DFT results

- HfTi3Bi2As2 (P3m1): r²SCAN minimum Ti–As interatomic distance 2.55 Å, minimum Hf–As interatomic distance 2.64 Å, minimum Ti–Bi interatomic distance 2.90 Å
- Ca1 Nb1 O7 Si2 (C2): r²SCAN minimum Si–O interatomic distance 1.61 Å, minimum Nb–O interatomic distance 1.99 Å, minimum Ca–O interatomic distance 2.26 Å